Computed values

When common salt (NaCl) (at 4 GPa) is calculated with SCAN, the calculated band gap Eg is 6.58 eV. In the lab, NaCl (NaCl structure, Fm-3m) at ambient pressure shows a band gap of 8.6 eV.
We ran PBE0 on zinc-blende mercury(II) selenide (#216) (at 6 GPa) (remark: doubtful: the k-mesh, or the interpolation on it, may be too coarse) and found that its calculated Eg^dir is 0.554 eV. As measured, HgSe (F-43m) at ambient pressure has a band gap of 0.0 eV (zero-gap material).